Q: What does SCAN+rVV10 give for Li2 O3 Ta1 (C2/m, monoclinic) (ordered Imm2 structure) (remark: doubtful: it includes the strain energy of another functional's geometry)?
A: The energy relative to the C2/m order is -5.500 meV/atom.

Task: estimate the PET-OMAD-S (machine-learned potential) result for Sn1 Te4 Y2 (P1, triclinic) (ordered Cm structure).
Answer: energy relative to the C2/m order -0.960 meV/atom

Q: What does HSE06 give for IrSnTe4 (P2/m) (P2/m order with 67% unlike pairs) (remark: doubtful: it includes the strain energy of another functional's geometry)?
A: The energy relative to the C2/m order is -13.42 meV/atom.

Q: What does r2SCAN+D3(BJ) give for Hf2ZrSnS8 (P1) (Cm order)?
A: The energy relative to the C2/m order is 2.270 meV/atom.

Q: What does HSE06 give for Mg1 Pb1 Se2 (P4/mmm, tetragonal) (P-1 ordering, 67% unlike pairs) (remark: doubtful: it includes the strain energy of another functional's geometry)?
A: The energy relative to the C2/m order is 90.77 meV/atom.

Task: estimate the r2SCAN result for Ca2MgTl4Al2 (P-1) (P-1 order with 33% unlike pairs) (remark: doubtful: it includes the strain energy of another functional's geometry).
Answer: energy relative to the C2/m order 24.85 meV/atom

Q: What does mBEEF give for CuAgN2C2O2 (P-1) (P-1 order with 100% unlike pairs) (remark: doubtful: it includes the strain energy of another functional's geometry)?
A: The energy relative to the C2/m order is -7.264 meV/atom.

Q: What does BLYP give for C1 N1 Nb1 Ta1 (Cm, monoclinic) (remark: doubtful: it includes the strain energy of another functional's geometry)?
A: The energy relative to the C2/m order is -0.460 meV/atom.

Q: What does RPA@r2SCAN give for Cl1 I1 Zr1 (P1, triclinic) (ordered Cm structure)?
A: The energy relative to the C2/m order is 33.11 meV/atom.

Task: estimate the HISS result for Ba2 Cd2 Cu2 Te5 (P1, triclinic) (remark: doubtful: it includes the strain energy of another functional's geometry).
Answer: energy relative to the C2/m order 42.95 meV/atom

Task: estimate the PET-OMAD-S (machine-learned potential) result for As4 Ca2 In2 Sr1 (P1, triclinic) (ordered Cm structure).
Answer: energy relative to the C2/m order -5.613 meV/atom

Q: What does PET-MAD-S 1.6 (machine-learned potential) give for HfTa2AlC4 (P1)?
A: The energy relative to the C2/m order is -21.87 meV/atom.

Q: What does MS-PBEl give for Fe3 Mn3 Ni1 Pd1 (Cmcm, orthorhombic) (remark: doubtful: it includes the strain energy of another functional's geometry)?
A: The energy relative to the C2/m order is -15.56 meV/atom.

Task: estimate the HSE06+D3(BJ) result for Ta2SnS6 (P1) (Cm order) (remark: doubtful: it includes the strain energy of another functional's geometry).
Answer: energy relative to the C2/m order 1.952 meV/atom

Q: What does HSE06 give for B2 O1 Ti3 (Immm, orthorhombic) (remark: doubtful: it includes the strain energy of another functional's geometry)?
A: The energy relative to the C2/m order is -34.31 meV/atom.

Task: estimate the r2SCAN+rVV10 result for Pt1 Se3 Sn1 (P1, triclinic) (ordered Cm structure) (remark: doubtful: two programs disagree under rev-vdW-DF2).
Answer: energy relative to the C2/m order 57.79 meV/atom

Task: estimate the r2SCAN result for Au8Ag2InGa (C2/m) (Immm order) (remark: doubtful: it includes the strain energy of another functional's geometry).
Answer: energy relative to the C2/m order -0.172 meV/atom

Task: estimate the SOGGA result for Co2PdSe4 (P1) (P1 order) (remark: doubtful: it includes the strain energy of another functional's geometry).
Answer: energy relative to the C2/m order 23.16 meV/atom

Q: What does r2SCAN+D3(BJ) give for HfTiSe4 (C2/c)?
A: The energy relative to the C2/m order is -0.276 meV/atom.

Task: estimate the MACE-MPA-0 (machine-learned potential) result for VMoB3 (Amm2) (Amm2 order with 39% unlike pairs).
Answer: energy relative to the C2/m order 14.70 meV/atom

Task: estimate the PBE0 result for SnTeS4 (P-1) (P-1 order with 58% unlike pairs) (remark: doubtful: it includes the strain energy of another functional's geometry).
Answer: energy relative to the C2/m order -8.993 meV/atom

Q: What does r2SCAN give for Pb3HgTe4 (P1) (P1 order with 46% unlike pairs)?
A: The energy relative to the C2/m order is -3.137 meV/atom.

Task: estimate the r2SCAN-L result for WOBr2I2 (P1) (remark: doubtful: it includes the strain energy of another functional's geometry).
Answer: energy relative to the C2/m order 3.838 meV/atom

Task: estimate the r2SCAN result for Ag1 Co9 Cu2 (P-1, triclinic) (P-1 ordering, 50% unlike pairs) (remark: doubtful: it includes the strain energy of another functional's geometry).
Answer: energy relative to the C2/m order 1.118 meV/atom

Task: estimate the BEEF-vdW result for V10NbW (P2/m) (remark: doubtful: it includes the strain energy of another functional's geometry).
Answer: energy relative to the C2/m order -1.083 meV/atom

Q: What does HSE06 give for Ga1 Nb1 O4 (P1, triclinic) (P1 ordering, 62% unlike pairs) (remark: doubtful: it includes the strain energy of another functional's geometry)?
A: The energy relative to the C2/m order is 72.48 meV/atom.

Q: What does PET-OMAD-S+D3(BJ) (machine-learned potential) give for Hf3PtSe8 (P1) (Cm order) (remark: doubtful: a label or description may not fit the structure that was computed)?
A: The energy relative to the C2/m order is -0.480 meV/atom.

Task: estimate the HSE06 result for Cd2Sn2HgTe5 (P-1) (P-1 order with 56% unlike pairs) (remark: doubtful: it includes the strain energy of another functional's geometry).
Answer: energy relative to the C2/m order -1.102 meV/atom

Task: estimate the MS-B86bl result for PbSnTe2 (C2/m) (remark: doubtful: it includes the strain energy of another functional's geometry).
Answer: energy relative to the C2/m order 0.307 meV/atom

Task: estimate the PET-OMat-S (machine-learned potential) result for S4 Se2 Sn2 W1 (P-1, triclinic) (ordered P-1 structure) (remark: doubtful: it includes the strain energy of another functional's geometry).
Answer: energy relative to the C2/m order -53.72 meV/atom

Task: estimate the LDA result for B2 Cr1 V1 (Cm, monoclinic) (remark: doubtful: it includes the strain energy of another functional's geometry).
Answer: energy relative to the C2/m order -2.602 meV/atom

Task: estimate the PET-MAD-S 1.6 (machine-learned potential) result for Au1 Cu1 Ir4 Zn6 (C2/m, monoclinic) (ordered Immm structure).
Answer: energy relative to the C2/m order -4.265 meV/atom